DFT results

When Ca2MgCdF8 [Pmm2] is calculated with PBE+D3(BJ) (remark: doubtful: the cell and its end members may not have kept one structure), the energy of mixing from CaCdF4 and CaMgF4 in the Pmmn structure is 7.371 meV/atom.